DFT (PBEsol) gives K$_2$O$_6$ICl (space group Pm) (remark: doubtful: the cell and its end members may not have kept one structure) an excess enthalpy over a mechanical mixture of P21/m KO$_3$Cl and P21/m KO$_3$I of 4.297 meV/atom.
DFT-LDA gives Ba$_9$In$_4$ (space group I4/m) (remark: doubtful: it includes the strain energy of another functional's geometry) an E$_f$ of -0.3 eV atom⁻¹.
optB88-vdW gives Pt substituting for Ni in Cr3Ni (space group Pm-3n) (1 in 8) (remark: doubtful: it includes the strain energy of another functional's geometry) a ΔE$_{sub}$ of -0.3 eV.
DFT (PBEsol) predicts that a rubidium substitutional on barium in BaPo (barium polonide) (space group Fm-3m) (site fraction 1/16) has a computed widest gap in the density of states around E$_F$ of 1.377 eV and a computed E$_{gap}$ (HOMO-LUMO) of 0.000 eV.
DFT (PBEsol) predicts that FePd$_2$Zn (space group P4/mmm) has a V/N of 13 Å³/atom.
PET-OMat-S (machine-learned potential) predicts that a Ti$_2$NbAl$_3$(010) slab (space group Cmmm) (11.9 Å thick film) has a surface energy σ of 1.5 J m⁻².
HSE06 hybrid DFT predicts that a tin substitutional on indium (6-fold site) in In$_3$S$_4$ (space group I4$_1$/amd) (site fraction 1/12) (remark: doubtful: this method may have relaxed the cell to another structure than the given one) has a N(E) within ~0.4 eV of E$_F$ of 0.136 states/eV per atom.
r2SCAN+rVV10 gives a Cu$_2$AlBS$_4$(100) slab (space group I-4) (10.1 Å thick film) an IP of 5.8 eV.